Task: estimate the optB88-vdW result for zirconium replacing yttrium (ZrY) in YIr2Si2 (space group Cmme, #67) (1 in 6).
Answer: density of states within about 0.4 eV of the Fermi energy 0.454 states/eV per atom

Q: What does r²SCAN give for neutral interstitial arsenic (As_i) in Bi4As3 (space group R-3m, #166) (28-atom cell)?
A: The density of states within about 0.4 eV of the Fermi energy is 0.483 states/eV per atom.

Q: What does HSE12s give for a neutral H interstitial in LaNiCu11 (space group P-1) (26-atom cell)?
A: The density of states within about 0.4 eV of the Fermi energy is 0.263 states/eV per atom.

Q: What does rVV10 give for Zr2WMoS8 (space group Pmm2, #25)?
A: The density of states within about 0.4 eV of the Fermi energy is 0.600 states/eV per atom.

Q: What does BEEF-vdW give for germanium replacing ruthenium (GeRu) in Ru2B3 (space group P63/mmc, #194) (1 in 16)?
A: The density of states within about 0.4 eV of the Fermi energy is 0.268 states/eV per atom.

Task: estimate the r²SCAN result for Ti6InSb2 (space group P-62m, #189).
Answer: density of states within about 0.4 eV of the Fermi energy 0.708 states/eV per atom

Q: What does HSE12 give for copper replacing rhodium (CuRh) in YRh4Ge2 (space group P42/mnm, #136) (1 in 16)?
A: The density of states within about 0.4 eV of the Fermi energy is 0.401 states/eV per atom.

Q: What does LDA give for zinc replacing indium (ZnIn) in MgZr2In (space group P4/mmm, #123) (1 in 8)?
A: The density of states within about 0.4 eV of the Fermi energy is 0.840 states/eV per atom.